## Hf2 N2 O1 (#15)
HSEsol results
calculated bandgap energy: 3.14 eV

## Mo1 Se1 Te1 (#160), [1-100]–[0001] shear strain: +3%
PW91 results
calculated bandgap energy: 0.56 eV

## Mg1 O6 Re1 Sr2 (#225)
BLYP results
calculated bandgap energy: 0.00 eV

## Mg1 Se2 Zn1 (#186), under an applied pressure of 8 GPa
HSE06@PBE results
calculated bandgap energy: 3.27 eV

## Bi2 In1 O6 Sc1 (#146)
DFT (LDA) results
calculated bandgap energy: 2.77 eV

## Mo1 S4 Sn1 (#156)
SCAN results
calculated bandgap energy: 0.00 eV

## Sn1 Ti6 Zn1 (#187)
r²SCAN+rVV10 results
calculated bandgap energy: 0.00 eV

## lanthanum gallate (LaGaO3) (#74)
hybrid DFT (HSE06) results
calculated bandgap energy: 4.87 eV
measured: LaGaO3 (orthorhombic perovskite, Pnma): band gap 4.4 eV

## NiAs-type vanadium monosulfide
LDA+SOC results
calculated bandgap energy: 0.00 eV

## CuAu-ordered GaAlAs2, uniaxial strain ε = -3% along [100]
HSE06@PBE results
calculated bandgap energy: 1.57 eV

## Mo1 Nb2 W2 (#12), biaxially strained by -1% in the (001) plane
DFT (LDA) results
calculated bandgap energy: 0.00 eV

## Mo1 Se4 W1, freestanding sheet
hybrid DFT (HSE06) results
remark: doubtful: the k-points may have missed a band edge, or a crossing of bands
calculated bandgap energy: 0.33 eV